crystal & case & theory & remark & ETS − E(separately adsorbed products) [eV] & transition-state energy relative to the gas-phase reactant [eV] \\
\hline
SiH₃CH₃* → SiH₂CH₃* + H* on CoSi(100) (Co/Si-terminated) with 1.3 nm⁻² of preadsorbed N,N'-diisopropylacetamidinate & 1.56 nm² cell, iPr-amd: N,N'-diisopropylacetamidinate & rev-vdW-DF2 & this method missed its lab check on clean surfaces' barriers & 0.63 & -0.94 \\